First-principles data

## 3C-silicon carbide
DFT-HSE06 results
theoretical smallest direct gap: 5.733 eV
experiment: smallest direct gap 6.0 eV (cubic, 300 K)